At the rigid-ion Morse (force field) level, MgSc2GeO6 in P-3m1 (+0.8% biaxial strain in the (0001) plane) shows an energy relative to the unstrained cell of 1.099 meV/atom and a mean in-plane stress, positive in tension of 1.704 GPa.
At the HSE06 level, Au3Ag in Fmmm shows a volume of 17.5 Å³ per atom.
At the SevenNet-l3i5 (machine-learned potential) level, BaPb2SrO4 in P4/mmm shows a bulk modulus of 73 GPa.
According to PET-MAD-S 1.6 (machine-learned potential), V2PdN in P63/mmc has a volume of 11.5 Å³ per atom.